When Sc6IrCo5 (Cmmm) (+4.5% uniaxial strain along [001]) is calculated with MS-PBEl, the density of states N(E) averaged over approximately EF ± 0.4 eV is 0.425 states/eV per atom and the spin polarization near the Fermi level is 11.04 %.

When AgPdTi₈Zn₂ (I4/mmm) is calculated with r2SCAN+D3(BJ)-ATM, the density of states N(E) averaged over approximately EF ± 0.4 eV is 0.661 states/eV per atom.

We ran rev-vdW-DF2 on Nb₂S₈TaZr (P6̄m2) and found that its density of states N(E) averaged over approximately EF ± 0.4 eV is 0.576 states/eV per atom.

When AgZn5 (I4/mcm) is calculated with PBEsol, the density of states N(E) averaged over approximately EF ± 0.4 eV is 0.277 states/eV per atom.